First-principles data

Ta2ScLuO8 [P2], under biaxial strain of -2.25% in the (001) plane, other dimensions fixed by r²SCANh => computed direct band gap 5.672 eV
hcp Ru [P63/mmc], -1.6% biaxial strain in the (10-10) plane by DFT-PBE => electronic density of states near the Fermi level (within about 0.2 eV) 0.790 states/eV per atom, ⟨vF⟩ 6.834 10⁵ m/s, total energy per atom referenced to zero strain 15.07 meV per atom, ⟨σ∥⟩ (tension positive) -11.32 GPa
Mo2SeS3, isolated sheet, biaxial in-plane strain ε = +0.8% by GLLB-SC => computed direct band gap 2.071 eV
LaH2F [P6/mmm] by WC => enthalpy of formation -1.64 eV atom⁻¹